First-principles data

| Crystal | Method | Remark | Static relative permittivity εr |
|---|---|---|---|
| glassy Hf0.51Sc0.3Sr0.19O1.66 | r2SCAN | a learned potential made the glass | 17.106 |